We ran OFR2 on a neutral Sc vacancy defect (next to 1 As, 2 Se and 3 Te) in monoclinic Sc6As2Te3Se (space group C2/m, #12) (36-site supercell, all Δμ = 0 relative to the elemental phases) (remark: doubtful: it includes the strain energy of another functional's geometry) and found that its formation energy E_f is 1.08 eV. We ran r²SCAN on neutral interstitial P in tetragonal In3PAsSb (space group P-4m2, #115) (24-site supercell, all Δμ = 0 relative to the elemental phases) and found that its formation energy E_f is 2.22 eV. We ran r2SCAN+rVV10 on neutral interstitial O in tetragonal Mn3PtN (space group P-4m2, #115) (40-site supercell, all Δμ = 0 relative to the elemental phases) and found that its formation energy E_f is -0.67 eV. When a neutral Pt-on-Zn antisite in monoclinic Sr3Pt7Zn2 (space group C2/m, #12) (48-site supercell, all Δμ = 0 relative to the elemental phases) is calculated with r2SCAN+SOC (remark: doubtful: it includes the strain energy of another functional's geometry), the formation energy E_f is 0.71 eV. We ran HSE on a neutral S-on-Te antisite in a sheet of Bi2STeI2 (36-atom cell, from the pure elements) and found that its formation energy E_f is -0.19 eV. When neutral interstitial Cl in trigonal RbGeVCl6 (space group P312, #149) (27-site supercell, all Δμ = 0 relative to the elemental phases) is calculated with r²SCAN, the formation energy E_f is -0.63 eV. We ran MACE-MPA-0 (machine-learned potential) on a neutral Se vacancy defect (3-fold site) in a sheet of Bi2SSe2 (35-site supercell, all Δμ = 0 relative to the elemental phases) and found that its formation energy E_f is 1.45 eV. When neutral interstitial B in orthorhombic La3Fe2Cu2Si4 (space group Immm, #71) (33-site supercell, all Δμ = 0 relative to the elemental phases) is calculated with r²SCAN, the formation energy E_f is 1.59 eV. We ran LDA on a neutral Ca-on-Cd antisite in monoclinic Cs2CaCd2Te4 (space group C2/m, #12) (36-site supercell, all Δμ = 0 relative to the elemental phases) (remark: doubtful: it includes the strain energy of another functional's geometry) and found that its formation energy E_f is -2.16 eV. We ran r²SCAN on neutral interstitial Cu in B1 silver(I) bromide (32-atom supercell, Br-rich conditions) (remark: doubtful) and found that its formation energy E_f is 1.90 eV. When a neutral Na vacancy (site 1 of 2) in Na2ZnO2 (space group P21/c) (40-atom cell, from the pure elements) is calculated with LDA (remark: doubtful: it includes the strain energy of another functional's geometry), the formation energy E_f is 3.36 eV. When a neutral Ru vacancy defect in tetragonal Y3Ru2Ni (space group P4/mmm, #123) (24-site supercell, all Δμ = 0 relative to the elemental phases) is calculated with PET-OMat-S (machine-learned potential), the formation energy E_f is 0.42 eV. When a neutral Al vacancy defect (site 2 of 3) in tetragonal Rh4PtAl5 (space group P4/mmm, #123) (40-site supercell, all Δμ = 0 relative to the elemental phases) is calculated with optPBE-vdW (remark: doubtful: it includes the strain energy of another functional's geometry), the formation energy E_f is 1.43 eV. When a neutral Ti vacancy defect (next to 4 Cu, 4 Ti and 4 Zn) in tetragonal Ti3CuZn2 (space group P4/mmm, #123) (24-site supercell, all Δμ = 0 relative to the elemental phases) is calculated with r²SCAN, the formation energy E_f is 2.18 eV. When a neutral Au-on-Ga antisite in Sr2Au3Ga (space group Pmm2) (24-atom cell, from the pure elements) is calculated with r2SCAN+SOC (remark: doubtful: it includes the strain energy of another functional's geometry), the formation energy E_f is -0.13 eV. We ran revTPSS on a neutral Se-on-S antisite in rhombohedral Cd2Hg2SSe3 (space group R3m, #160) (32-site supercell, all Δμ = 0 relative to the elemental phases) (remark: doubtful: it includes the strain energy of another functional's geometry) and found that its formation energy E_f is 0.01 eV. We ran r2SCAN-L on a neutral Si-on-Sb antisite in Zr6SiSb2 (space group P31m) (27-atom cell, from the pure elements) (remark: doubtful: it includes the strain energy of another functional's geometry) and found that its formation energy E_f is 0.12 eV. When a neutral Cd vacancy (site 4 of 4) in Cd4HgZnS6 (space group P3m1) (36-atom cell, from the pure elements) is calculated with MACE-MPA-0 (machine-learned potential), the formation energy E_f is 3.00 eV. We ran PET-MAD-S 1.6 (machine-learned potential) on a neutral Rh vacancy defect in cubic MgRhPdGa (space group F-43m, #216) (32-site supercell, all Δμ = 0 relative to the elemental phases) and found that its formation energy E_f is 1.00 eV. We ran r²SCAN on a neutral P vacancy defect (site 4 of 5) in triclinic In7P5Sb2 (space group P1, #1) (28-site supercell, all Δμ = 0 relative to the elemental phases) and found that its formation energy E_f is 2.67 eV. When a neutral Fe-on-Sr antisite in cubic perovskite strontium ferrate(IV) (35-site supercell, all Δμ = 0 relative to the elemental phases) is calculated with r2SCAN+rVV10 (remark: doubtful: it includes the strain energy of another functional's geometry), the formation energy E_f is 5.95 eV. We ran r²SCAN on a neutral Pt vacancy defect in orthorhombic Ca3Pt2Rh2Ge4 (space group Immm, #71) (33-site supercell, all Δμ = 0 relative to the elemental phases) and found that its formation energy E_f is 2.03 eV. When a neutral Os interstitial in Sr2OsH6 (space group Fm-3m) (72-atom cell, from the pure elements) is calculated with r²SCAN, the formation energy E_f is 4.39 eV. We ran LDA on a neutral Se vacancy defect (site 2 of 2) in hexagonal CsRbY2Se4 (space group P-6m2, #187) (32-site supercell, all Δμ = 0 relative to the elemental phases) (remark: doubtful: it includes the strain energy of another functional's geometry) and found that its formation energy E_f is 4.74 eV.